Computed values

At the rev-vdW-DF2 level, an ordered monolayer of the carboxylic acid C5H10O2 (R-COOH → RCOO* + H*, R = butyl, H* on a surface anion) on bare GaN(10-10) (4.06 molecules per nm², 2 per cell) (remark: this kind of calculation missed its lab check) shows a monolayer height, measured from the uncoated surface's highest atom to the molecules' highest atom with H omitted of 6.0 angstrom.
According to rev-vdW-DF2, an ordered monolayer of the phosphonic acid C8H19O3P (R-PO(OH)2 → RPO3* + H2, R = octyl) on clean Pt(111) single-crystal surface (grafting density 3.75 molecules/nm², 1 per simulation cell) (remark: this kind of calculation missed its lab check) has a monolayer height, measured from the uncoated surface's highest atom to the molecules' highest atom with H omitted of 10.0 angstrom.
According to rev-vdW-DF2, an ordered monolayer of the carboxylic acid C9H18O2 (R-COOH → RCOO* + ½ H2, R = octyl) on β-Mo₂N, clean (001) surface (grafting density 3.69 molecules/nm², 2 per simulation cell) (remark: this kind of calculation missed its lab check; r2SCAN+rVV10's magnetism here may be an artefact) has a monolayer height, measured from the uncoated surface's highest atom to the molecules' highest atom with H omitted of 9.5 angstrom.
At the rev-vdW-DF2 level, an ordered monolayer of the carboxylic acid C13H10O2 (R-COOH → RCOO* + H*, R = biphenyl-4-yl, H* on a surface anion) on clean wz-ZnO(10-10) surface (grafting density 2.98 molecules/nm², 1 per simulation cell) (remark: this kind of calculation missed its lab check) shows a monolayer height, measured from the uncoated surface's highest atom to the molecules' highest atom with H omitted of 7.7 angstrom.
According to rev-vdW-DF2, an ordered monolayer of the carboxylic acid C13H10O2 (R-COOH → RCOO* + H*, R = biphenyl-4-yl, H* on a surface anion) on pristine AlN(10-10) (grafting density 3.24 molecules/nm², 1 per simulation cell) (remark: this kind of calculation missed its lab check) has a monolayer height, measured from the uncoated surface's highest atom to the molecules' highest atom with H omitted of 8.3 angstrom.
According to rev-vdW-DF2, an ordered monolayer of the alcohol C10H5F17O (R-OH → RO* + H*, R = 1H,1H,2H,2H-perfluorodecyl, H* on a surface anion) on bare (101)-oriented anatase TiO₂ substrate (grafting density 2.58 molecules/nm², 1 per simulation cell) (remark: this kind of calculation missed its lab check; protons moved, so the layer isn't quite the equation's product) has a monolayer height, measured from the uncoated surface's highest atom to the molecules' highest atom with H omitted of 10.1 angstrom.
At the rev-vdW-DF2 level, an ordered monolayer of the carboxylic acid C7HF5O2 (R-COOH → RCOO* + ½ H2, R = pentafluorophenyl) on bare Co(0001) (2.72 molecules per nm², 1 per cell) (remark: this kind of calculation missed its lab check) shows a monolayer height, measured from the uncoated surface's highest atom to the molecules' highest atom with H omitted of 8.3 angstrom.
According to rev-vdW-DF2, an ordered monolayer of the alkyne C6H10 (R-C≡CH → RCC* + ½ H2, R = butyl) on bare NiAl(110) (4.33 molecules per nm², 1 per cell) (remark: this kind of calculation missed its lab check) has a monolayer height, measured from the uncoated surface's highest atom to the molecules' highest atom with H omitted of 5.6 angstrom.
At the rev-vdW-DF2 level, an ordered monolayer of the carboxylic acid C5H10O2 (R-COOH → RCOO* + H*, R = butyl, H* on a surface anion) on bare hexagonal La₂O₃(0001) (grafting density 2.99 molecules/nm², 2 per simulation cell) (remark: this kind of calculation missed its lab check; includes a rearrangement of the surface) shows a monolayer height, measured from the uncoated surface's highest atom to the molecules' highest atom with H omitted of 4.6 angstrom.
According to rev-vdW-DF2, an ordered monolayer of the phosphonic acid C12H11O3P (R-PO(OH)2 → RPO3H* + ½ H2, R = biphenyl-4-yl) on clean Al(111) single-crystal surface (grafting density 4.15 molecules/nm², 2 per simulation cell) (remark: this kind of calculation missed its lab check; a proton has passed between the heads, so the equation gives their average form) has a monolayer height, measured from the uncoated surface's highest atom to the molecules' highest atom with H omitted of 11.1 angstrom.